Relaxed structures from a DFT study of the recoil ejection of O from the surface of initially bare cubic TaN(100), then modified (N replaced by O: 7.8 per nm²)

They can include metastable forms, forms that only their symmetry keeps from distorting, and reference structures, such as a clean host or a free molecule. Many lattices were held, and may come from another functional. Learned potentials proposed many of the starting structures, and made any amorphous part.

A slab (26 N, 6 O and 32 Ta atoms), relaxed in r2SCAN with the first 32 atoms held:
64
Lattice="8.7743 0 0 0 8.7743 0 0 0 22.3" pbc="T T F"
N 0 0 2
Ta 2.194 0 2
N 4.387 0 2
Ta 6.581 0 2
Ta 0 2.194 2
N 2.194 2.194 2
Ta 4.387 2.194 2
N 6.581 2.194 2
N 0 4.387 2
Ta 2.194 4.387 2
N 4.387 4.387 2
Ta 6.581 4.387 2
Ta 0 6.581 2
N 2.194 6.581 2
Ta 4.387 6.581 2
N 6.581 6.581 2
Ta 0 0 4.194
N 2.194 0 4.194
Ta 4.387 0 4.194
N 6.581 0 4.194
N 0 2.194 4.194
Ta 2.194 2.194 4.194
N 4.387 2.194 4.194
Ta 6.581 2.194 4.194
Ta 0 4.387 4.194
N 2.194 4.387 4.194
Ta 4.387 4.387 4.194
N 6.581 4.387 4.194
N 0 6.581 4.194
Ta 2.194 6.581 4.194
N 4.387 6.581 4.194
Ta 6.581 6.581 4.194
Ta 8.707 2.129 6.345
Ta 6.481 4.285 6.317
Ta 4.32 6.516 6.345
Ta 2.094 8.672 6.317
Ta 6.684 0.103 6.378
Ta 4.467 2.273 6.374
Ta 2.297 4.49 6.378
Ta 0.08 6.66 6.374
N 5.362 0.973 7.885
N 3.167 3.168 7.885
N 0.975 5.36 7.885
N 7.554 7.555 7.885
N 0.207 2.399 8.313
N 4.595 6.786 8.313
N 2.382 0.188 8.384
N 6.769 4.575 8.384
Ta 0.175 0.223 8.597
Ta 6.804 2.368 8.597
Ta 4.562 4.61 8.597
Ta 2.417 6.755 8.597
Ta 3.64 1.445 9.3
Ta 1.594 3.785 9.315
Ta 8.028 5.832 9.3
Ta 5.981 8.173 9.316
O 5.118 2.924 9.679
O 0.731 7.311 9.679
N 7.355 0.773 9.756
N 2.967 5.16 9.756
O 4.502 0.121 10.376
O 2.316 2.307 10.376
O 0.114 4.508 10.376
O 6.703 6.694 10.376
